First-principles data

Task: estimate the r2SCAN+rVV10 with HSE06 band edges result for Pb(001) on C(111) (diamond type).
Answer: electron injection barrier 3.86 eV

Q: What does r2SCAN with HSE06 band edges give for diamond(111) with a ScCo overlayer (remark: this method failed its lab check)?
A: The electron injection barrier is 3.93 eV and the hole injection barrier is 1.37 eV.

Q: What does r2SCAN with HSE06 band edges give for BeTe(001) with a NbCrN overlayer (remark: this method failed its lab check)?
A: The electron injection barrier is 1.91 eV and the hole injection barrier is 0.50 eV.

Q: What does r2SCAN with HSE06 band edges give for Si(111) with a Ni₂Si overlayer, with Hf segregated at the interface (remark: this method failed its lab check)?
A: The electron injection barrier is 0.35 eV and the hole injection barrier is 0.77 eV.

Q: What does r2SCAN+rVV10 with HSE06 band edges give for the CoSi₂(111)/monolayer WSSe (Se side down) contact (remark: this method failed a lab check: a barrier's change between two contacts, against spectra)?
A: The electron injection barrier is 1.665 eV and the hole injection barrier is 0.265 eV.

Task: estimate the r2SCAN with hybrid band edges result for the a-Tm₀.₈Y₀.₂O₁.₅/GaN insulator-semiconductor interface (remark: a learned potential made the glass; this method failed a lab check: barrier for electrons; 4f levels left out).
Answer: conduction band discontinuity (Tm₀.₈Y₀.₂O₁.₅ relative to GaN) 1.175 eV

Q: What does r2SCAN+rVV10 with HSE06 band edges give for Fd-3m TiW(110) [bcc (110)] on I4/mmm La2O2Te(103) (remark: this method failed a lab check: a barrier's change between two metals on one substrate)?
A: The electron injection barrier is 0.80 eV and the hole injection barrier is 1.82 eV.

Task: estimate the r2SCAN with HSE06 band edges result for CdTe(110) with a VPt₂ overlayer (remark: this method failed its lab check).
Answer: electron injection barrier -0.01 eV and hole injection barrier 1.25 eV